First-principles data

According to r2SCAN+D4, an atomically thin sheet of Bi2Sb2S3Te3 in P2/m (3-layer) has an E_vac − E_CBM of 4.85 eV. According to SCAN, a SrCaSn(110) slab in F-43m (13.6 Å thick layer) has an E_vac − E_CBM of 2.83 eV. At the SCAN level, a PbSnTe2(11-20) slab in R-3m (9.0 Å thick layer) shows an E_vac − E_CBM of 3.88 eV. At the HSE06 level, a TlNi3O6(010) slab in C2/m (12.7 Å thick layer) shows an E_vac − E_CBM of 5.09 eV.